Formula & Symmetry & System & Method & Remark & Result \\
\hline
TaNb$_2$MoS$_8$ (tantalum niobium molybdenum sulfide) & Pmm2 & neutral sulfur vacancy defect (VS) (site 2 of 4), 24-atom cell & optB88-vdW & - & density of states within about 0.4 eV of the Fermi energy 0.452 states/eV per atom \\
HgSbP & P3m1 & - & DFT (PBEsol) & - & a 3.832 Å; c-axis lattice parameter 5.441 Å \\
HfV2P & Cmcm & neutral P vacancy, 24-atom cell & HSE06 hybrid DFT & - & density of states within about 0.4 eV of the Fermi energy 0.428 states/eV per atom \\
ReMo$_2$S$_5$Te & Cm & tellurium-site bismuth ($\mathrm{Bi_{Te}}$), 1 out of 4 & rVV10 & - & density of states within about 0.4 eV of the Fermi energy 0.288 states/eV per atom \\
Y$_6$C$_2$NTe$_3$ & C2/m & - & DFT-LDA & - & density of states within about 0.4 eV of the Fermi energy 0.264 states/eV per atom \\
AuCoO$_2$ (gold cobalt oxide) & R$\bar{3}$m & (11$\bar{2}$0) surface plane, 12.9 Å film & HSE06 hybrid DFT & - & ionization energy 4.82 eV \\
ScPt$_2$Ag intermetallic & I4/mmm & scandium-site tantalum (TaSc), 1 in 8 & DFT-LDA & - & density of states within about 0.4 eV of the Fermi energy 0.371 states/eV per atom \\
Hf5Si3 & P-31m & Sr substituting for Hf (15-fold site), 1 in 30 & vdW-DF3-opt2 & doubtful: it includes the strain energy of another functional's geometry & ΔE$_{sub}$ 2.18 eV \\